Calculated properties

Calculations on LaRu₃B₂ (P6/mmm) with optB88-vdW yield a DOS near E_F (about ±0.2 eV) of 0.660 states/eV per atom.
Calculations on ScPdNi₄ (F4̄3m) (-3% uniaxial strain along [110]) with PBEsol yield a DOS near E_F (about ±0.2 eV) of 1.133 states/eV per atom, a strain energy of 8.920 meV per atom and an axial stress under uniaxial loading (tensile positive) of -7.881 GPa.
With PBEsol, we obtain for Ga4PAsSb2 (R3m) (at 6 GPa) a DOS near E_F (about ±0.2 eV) of 0.028 states/eV per atom.
With PBEsol, we obtain for Ni₂As (P4/nmm) a DOS near E_F (about ±0.2 eV) of 0.863 states/eV per atom, an unscreened plasma energy averaged over polarisation directions of 4.929 eV, an ω_p (basal plane) of 5.134 eV, a Drude plasma frequency for light polarized along c of 4.491 eV, a direction-averaged ρλ of 7.975 10⁻¹⁶ Ω m² and a ρλ figure of merit for basal-plane transport of 7.617 10⁻¹⁶ Ω m².